| Compound | Case | Method | Remark | Energy change on moving In from the film's middle to the site, negative if favorable [eV per In] |
|---|---|---|---|---|
| a free-standing (-111) film of 6 cation layers cut from monoclinic (P21/c) ZrO2 | bare, doped with 2 In for Zr and 1 O vacancy per 44 Å² cell, dopants in the second cation layer | one-shot HSE06 on r²SCAN+rVV10 orbitals and geometries | the same calculation in r2SCAN+rVV10 missed its lab check; includes a move of the O vacancy to the surface | -0.272 |
| unsupported (0001) nanosheet of 7 cation layers taken from the wurtzite polymorph of ZnO (P6_3mc) | 2×2 cell, with 2 × (OH⁻ added on the positive face and H⁺ added on the negative face), doped with 1 In for Zn and 1 N for O per 36 Å² cell, dopants in the outermost cation layer at the polarization's positive face | LDA on r²SCAN+rVV10 geometries | the same calculation in r2SCAN+rVV10 missed its lab check | -0.962 |
| Pca2_1 Hf₀.₅Zr₀.₅O₂ (001) slab in vacuum (6 cation layers) | c as polar axis, alternating Hf and Zr planes, 1×2 cell, positive face terminated by 2 OH⁻ and negative face by 2 H⁺, 2 In for Hf with 1 O vacancy per cell of 53 Å², dopants in the outermost cation layer on the positive side | LDA on r²SCAN+rVV10 geometries | the same calculation in r2SCAN+rVV10 missed its lab check; includes a lasting rearrangement of the host; includes a rearrangement of a face with the dopants in the middle | -0.265 |